Simulation summary

With HSE06 hybrid DFT, we obtain for gallium(II) telluride in P3̄m1 a calculated band gap of 1.3 eV. In experiments on GaTe (monoclinic, C2/m), the band gap is 1.7 eV.
With HSE06 with spin-orbit coupling, we obtain for In₅CuSe₄S₄ in F4̄3m a calculated band gap of 1.1 eV. In the lab, In5CuSe4S4 (phase not stated) shows a band gap of 1.3 eV (film, spray pyrolysis).
Calculations on SrLu2Ga2OS6 in P312 with r2SCAN+U ΔSCF, scaled to measurement (remark: in a strongly distorted host) yield an estimated energy of the first Ce³⁺ 4f–5d absorption band of 2.37 eV.
Calculations on a (011) slab of Al₃₉Ti₁₉Zr₂ in Pmm2 with r2SCAN meta-GGA yield a surface energy of 1.9 J/m².
Calculations on the (111) surface of HgVO3 in P-1 with r2SCAN+rVV10 (remark: perhaps lowered by a distortion) yield a surface energy of 0.6 J/m².
With r2SCAN meta-GGA, we obtain for GaHfGe in Cmcm a mass per unit volume of 10.08 g cm⁻³, an energy relative to the most stable decomposition products of 19 meV per atom, an E_coh of 4.88 eV per atom and a density of states at the Fermi level of 0.36 per eV per atom.
Calculations on a selenium-site vacancy in AsPSe₃ in P2₁/c with the study of a defect in HSE06 (with r2SCAN+rVV10's lattice and size correction) yield a HSE06 donor ionization energy of 2.13 eV, an E_A − E_VBM of the defect (HSE06) of 1.88 eV and an energy distance from the anion vacancy's deepest charge transition level to the closer band edge with the HSE06 hybrid functional of 0.49 eV.
With r2SCAN meta-GGA, we obtain for Pd₂₉Se₄ in P4̄2m a volume per atom of 17 Å³/atom.
With r2SCAN meta-GGA, we obtain for a (112) slab of HfRhK₃Sb₃F₂₄ in Pmm2 (remark: may be polar) a surface energy of 0.2 J/m².
Calculations on YPd2Sb in Fm-3m with r2SCAN meta-GGA yield a ΔE_f of -0.9 eV per atom.
With r2SCAN meta-GGA, we obtain for a (001) slab of dimagnesium titanate in P2/c a surface energy of 1.2 J/m².
Calculations on a (110) slab of Ga₂Zn₅Li₄SiAs₈ in P4̄2m with r2SCAN meta-GGA yield a surface energy of 0.6 J/m².